With DFT-LDA, we obtain for ordered ScSb0.75As0.25 (space group Pm-3m) a compression modulus of 81 GPa.
With BEEF-vdW, we obtain for ordered Mg0.75Hg0.25O (space group P-6m2) a compression modulus of 99 GPa.
With GGA-PBEsol, we obtain for TiMoPt6 (space group P4/mmm) a compression modulus of 274 GPa.
With GGA-PBEsol, we obtain for pyrite-type PdN2 a compression modulus of 70 GPa.